DFT results

r2SCAN meta-GGA gives heavily doped InGaZnO4 (R3m) in which 1.4×10²¹ antimony atoms per cm³ replace 11.1% of the gallium atoms (crystal with Ga and Zn in separate layers, periodic array of neutral dopants, at the undoped r2SCAN lattice, site symmetry m, no spin-orbit coupling) (remark: not checked against measurements; another form is close in energy, and other methods may prefer it) a ΔE_VBM (doped minus undoped, host cores aligned) of 0.000 eV, an unfolded weight at the valence band edge Ev of 97 % and an antimony character of the valence band edge of 0.1 %.
TASK on r²SCAN+rVV10 geometries predicts that F-substituted 2H-MoTe2 (P63/mmc, 2.08% of Te replaced, N_F = 5.4×10²⁰ cm⁻³) (bulk layered crystal, periodic array of neutral dopants, at the undoped r2SCAN+rVV10 lattice, site symmetry m, no spin-orbit coupling) (remark: not checked against measurements; another form is close in energy, and other methods may prefer it) has a ΔE_VBM (doped minus undoped, host cores aligned) of 0.000 eV, an unfolded weight at the valence band edge Ev of 97 %, a fluorine character of the valence band edge of 0.2 % and a valence band edge spin splitting (minority minus majority) of 0.020 eV.